{"formula": "BiMn2O2(PO4)", "sg": "Pnma", "xc": "r2SCAN+U", "bulk modulus divided by modulus of rigidity": 2.51, "longitudinal elastic wave velocity (v_l) [km/s]": 5.05, "transverse sound velocity [km/s]": 2.58, "Debye sound velocity v_D [km/s]": 2.89, "characteristic Debye temperature Θ [K]": 363, "minimum lattice thermal conductivity [W/mK]": 1.0}
{"formula": "Ba5Al5Si", "sg": "P-6m2", "xc": "DFT-r2SCAN", "average Bader volume per Ba atom [Å3]": 30.7, "average Bader volume per Al atom [Å3]": 27.6, "average Bader volume per Si atom [Å3]": 53.7}
{"formula": "RbBaNpO4", "sg": "I4mm", "xc": "r2SCAN+U", "maximum local spin magnetic moment μ_spin within a sphere [Bohr magnetons]": 1.75}
{"formula": "Cs2HfTe3", "sg": "Cmcm", "xc": "r2SCAN+rVV10", "energy separation ΔE to the next valence band [eV]": 0.08}
{"formula": "MnP2O7", "sg": "P-1", "xc": "DFT-HSE06", "computed band-gap energy [eV]": 3.6}
{"formula": "CsCdP3O9", "sg": "Pnma", "xc": "DFT-r2SCAN", "O 2p orbital occupancy per atom": 5.1, "occupied O 2p band center relative to the valence band maximum [eV]": -2.80}
{"formula": "C6H18F4GeP2", "sg": "P21/c", "xc": "r2SCAN+rVV10", "electron effective mass [m_0]": 2.00}
{"formula": "BaScMgBi2", "sg": "I-4m2", "xc": "r2SCAN+rVV10", "magnitude of the Sc spin magnetic moment with spin-orbit coupling [Bohr magnetons]": 0.24}